In1 Ta7 Te2 (P4/mmm, no. 123) by r2SCAN+rVV10 → net magnetic moment μ 0.00 μB/atom